Calculated properties

According to r²SCAN, a (100)-oriented Pd2Au2Ag3 surface (C2/m, #12) (8.8-Å-thick slab) (remark: doubtful) has a work function of 4.47 eV.
At the r2SCAN+D3(BJ) level, the (010) surface of Sc2HfPd3Ge3 (Amm2) (11.6 Å film) shows a γ_surf of 2.10 J/m².
According to LDA, a neutral vacant Cu site in Cu3SbSe4 (P-43m, #215) (32-site supercell) has a density of states N(E) averaged over approximately EF ± 0.4 eV of 0.514 states/eV per atom.
At the HSE level, vanadium at the Mo position (site 1 of 2) in Zn3Mo2O9 (P21/m, #11) (1 of 4 replaced) shows a calculated energy gap between occupied and unoccupied states of 0.000 eV.